Computed values

Zn2CdS3 (space group Cmc21) by r²SCAN (remark: doubtful: it includes the strain energy of another functional's geometry) → E<sub>f</sub> -0.91 eV atom⁻¹
Li<sub>8</sub>Cd<sub>4</sub>Sn<sub>3</sub>Pd (space group Pm-3m) by LAK (remark: doubtful: it includes the strain energy of another functional's geometry) → E<sub>f</sub> -0.26 eV atom⁻¹
In3PAs2 (space group I-4m2) by GGA-PBEsol → E<sub>f</sub> -0.19 eV atom⁻¹
GaAlSb2 (space group Cm) by MACE-MPA-0 (machine-learned potential) → E<sub>f</sub> 0.04 eV atom⁻¹
PbSnCdCl6 (space group P312, no. 149) by LDA → E<sub>f</sub> -1.19 eV atom⁻¹
ordered Zr<sub>0.5</sub>Ti<sub>0.5</sub>N (space group Pmmn) by GGA-PBEsol (remark: doubtful: it includes the strain energy of another functional's geometry) → E<sub>f</sub> -1.91 eV atom⁻¹
BaSc<sub>2</sub>ZrO<sub>6</sub> (space group Pmc2<sub>1</sub>) by GGA-PBEsol → E<sub>f</sub> -3.39 eV atom⁻¹
Sc<sub>3</sub>AlO<sub>6</sub> (space group R3) by MACE-MPA-0 (machine-learned potential) → E<sub>f</sub> -3.51 eV atom⁻¹
Al<sub>3</sub>InBP<sub>5</sub> (space group Cm) by rSCAN (remark: doubtful: it includes the strain energy of another functional's geometry) → E<sub>f</sub> -0.48 eV atom⁻¹
ordered W<sub>0.25</sub>Mo<sub>0.75</sub> (space group Cmmm) by PET-MAD-S 1.6 (machine-learned potential) → E<sub>f</sub> 0.00 eV atom⁻¹
NaGeN (space group P6<sub>3</sub>mc) by GGA-PBE → E<sub>f</sub> -0.13 eV atom⁻¹
ordered AlP<sub>0.8</sub>As<sub>0.2</sub> (space group I-4) by GGA-PBE → E<sub>f</sub> -0.60 eV atom⁻¹